cubic gallium arsenide, Se_{As}–H_{i} center, charge 0, atom: As with 4 Ga at 2.42 to 2.46 Å, 3.0 Å from the defect
functional: r2SCAN ΔSCF
remark: such values missed their lab check; one k-point can split like atoms by about 0.3 eV
EB(As 3d) − EB(As 3d, perfect crystal): -0.14 eV
As 3d BE shift due to initial-state effects, relative to the perfect lattice: -0.14 eV
final-state relaxation contribution to the As 3d BE shift from the perfect-lattice value: 0.00 eV